DFT results

| formula | symmetry | system | functional | distance from the Cr atom to its nearest neighbour, As (charge 0) [Å] | displacement of the Cr atom from the lattice site (charge 0) [Å] | distance from the Cr atom to its nearest neighbour, As (charge -1) [Å] | displacement of the Cr atom from the lattice site (charge -1) [Å] |
|---|---|---|---|---|---|---|---|
| InAl3As4 | P-43m | Cr on Al's site, an ordered alloy | DD-RSH-CAM | 2.51 | 0.04 | 2.56 | 0.01 |